Computed values

r2SCAN+rVV10 gives PbSn5Se6 (010) (C2/m) (12.7 Å film) a calculated band gap Eg of 0.76 eV.

r²SCAN gives the (001) surface of ScAu3 (Pmmn) (14.9 Å film) a mean nearest-neighbor separation of 2.849 angstrom, a z_max − z_min of the slab's atomic positions of 13.24 angstrom and a minimum distance between any two atoms of 2.797 angstrom.